compound	space group	system	method	result
Ni4Ca2PAs3	C222	Si on the As site (Si(As)) (4-fold site), 1-in-9 replacement	HSE06	near-Fermi-level density of states (DOS, window half-width ≈ 0.4 eV) 0.400 states/eV per atom
Mn4WTi	F-43m	neutral Ti vacancy defect (Vac(Ti)), calculated in a cell of 24 atoms	r2SCAN+SOC	near-Fermi-level density of states (DOS, window half-width ≈ 0.4 eV) 1.248 states/eV per atom
SnAg2Pd9	P4/mmm	neutral Sn antisite on the Ag site (Sn(Ag)), calculated in a cell of 24 atoms	r2SCAN	near-Fermi-level density of states (DOS, window half-width ≈ 0.4 eV) 0.746 states/eV per atom
TiCoNi2Si2	P21/m	-	r2SCAN-L	near-Fermi-level density of states (DOS, window half-width ≈ 0.4 eV) 0.675 states/eV per atom
TbAl2	Fd-3m	-	HSE06	near-Fermi-level density of states (DOS, window half-width ≈ 0.4 eV) 1.193 states/eV per atom; degree of spin polarisation around E_F -75.76 %; maximum atom-resolved spin moment 6.697 μB
Hf2RuSi2	C2/m	neutral Ru vacancy, 30-atom cell	PBEsol	near-Fermi-level density of states (DOS, window half-width ≈ 0.4 eV) 0.503 states/eV per atom
Ti5Hf4Ni9	P31m	-	WC	near-Fermi-level density of states (DOS, window half-width ≈ 0.4 eV) 0.968 states/eV per atom; degree of spin polarisation around E_F 8.28 %; maximum atom-resolved spin moment 0.328 μB
NbTaGe	Pnma	As on the Ge site (As(Ge)), 1-in-8 replacement	PBEsol	near-Fermi-level density of states (DOS, window half-width ≈ 0.4 eV) 0.424 states/eV per atom
Pt6VTi	P4/mmm	Cu on the Pt site (Cu(Pt)) (next to 8 Pt and 4 V), 1-in-24 replacement	PBEsol	near-Fermi-level density of states (DOS, window half-width ≈ 0.4 eV) 0.837 states/eV per atom; degree of spin polarisation around E_F 56.23 %; net magnetic moment of the simulation cell (spin only) 5.869 μB; maximum atom-resolved spin moment 1.436 μB
V2WTaS8	P3m1	neutral S vacancy defect (Va(S)) (site 6 of 8), calculated in a cell of 36 atoms	r2SCAN+D3(BJ)	near-Fermi-level density of states (DOS, window half-width ≈ 0.4 eV) 0.350 states/eV per atom; degree of spin polarisation around E_F -19.25 %; net magnetic moment of the simulation cell (spin only) 5.315 μB; maximum atom-resolved spin moment 0.967 μB
Sn4ZnCu3Sr2	C222	Al on the Sn site (Al(Sn)) (site 1 of 3), 1-in-12 replacement	r2SCAN+SOC	near-Fermi-level density of states (DOS, window half-width ≈ 0.4 eV) 0.342 states/eV per atom
NbO (niobium monoxide)	Pm-3m	-	r2SCAN+D3(BJ)-ATM	near-Fermi-level density of states (DOS, window half-width ≈ 0.4 eV) 0.368 states/eV per atom
Heusler GaMnCo2	-	As on the Mn site (As(Mn)), x_As = 25%	LDA	near-Fermi-level density of states (DOS, window half-width ≈ 0.4 eV) 0.668 states/eV per atom; degree of spin polarisation around E_F 49.36 %; net magnetic moment of the simulation cell (spin only) 14.29 μB; maximum atom-resolved spin moment 2.730 μB
FeZr3Si3	C2/m	Ga on the Si site (Ga(Si)) (next to 3 Fe), 1-in-18 replacement	PBEsol	near-Fermi-level density of states (DOS, window half-width ≈ 0.4 eV) 0.555 states/eV per atom
Ti2As	P31m	Ta on the Ti site (Ta(Ti)) (11-fold site), 1-in-18 replacement	PBEsol	near-Fermi-level density of states (DOS, window half-width ≈ 0.4 eV) 0.892 states/eV per atom
Mo3Nb2Ta	Pmma	neutral Ta antisite on the Nb site (Ta(Nb)) (next to 4 Mo and 4 Nb), calculated in a cell of 24 atoms	HSEsol	near-Fermi-level density of states (DOS, window half-width ≈ 0.4 eV) 0.640 states/eV per atom